DFT results

Within PET-OMat-S (machine-learned potential), the (10-10) surface plane of hexagonal Hf2V3Fe [No. 194] (13.3 Å thick layer) is found to have a surface formation energy of 2.27 J m⁻². The (100) surface plane of orthorhombic Mg2Cd3S3Se2 [No. 44] (4.2 Å thick layer) was studied in DFT-HSE06, where its surface formation energy equals 0.36 J m⁻². The (100) surface plane of orthorhombic Mg3Zn2 [No. 71] (6.6 Å thick layer) was studied in DFT-HSE06 (remark: doubtful: it includes the strain energy of another functional's geometry), where its surface formation energy equals 0.81 J m⁻². The (101) surface plane of tetragonal Ti3Cu2 [No. 139] (12.0 Å thick layer) was studied in DFT-HSE06 (remark: doubtful: it includes the strain energy of another functional's geometry), where its surface formation energy equals 2.20 J m⁻². The (110) surface plane of tetragonal Mg4ZnIn5 [No. 123] (4.5 Å thick layer) was studied in DFT-PBEsol, where its surface formation energy equals 0.68 J m⁻². The (001) surface plane of orthorhombic Sc2InN3 [No. 59] (9.6 Å thick layer) was studied in DFT-r2SCAN, where its surface formation energy equals 1.96 J m⁻². Within DFT-PBEsol, the (110) surface plane of tetragonal TaCoCuAl [No. 99] (8.0 Å thick layer) is found to have a surface formation energy of 2.13 J m⁻². The (010) surface plane of orthorhombic Pt2B [No. 58] (13.9 Å thick layer) was studied in DFT (LDA) (remark: doubtful: it includes the strain energy of another functional's geometry), where its surface formation energy equals 2.45 J m⁻². Within rVV10, the (101) surface plane of CuAu-type NbIr (9.1 Å thick layer) (remark: doubtful: it includes the strain energy of another functional's geometry) is found to have a surface formation energy of 2.56 J m⁻². The (001) surface of Pt4NiCu4 [I4/mmm] (5.5 Å film) was studied in EAM (force field), where its surface formation energy equals 2.33 J m⁻². The (110) surface plane of tetragonal TiNb4Mo5 [No. 123] (6.8 Å thick layer) was studied in DFT-HSE06 (remark: doubtful: it includes the strain energy of another functional's geometry), where its surface formation energy equals 2.81 J m⁻². Within DFT-r2SCAN, the (10-10) surface plane of hexagonal Ca2MgRh3 [No. 194] (14.2 Å thick layer) is found to have a surface formation energy of 1.28 J m⁻².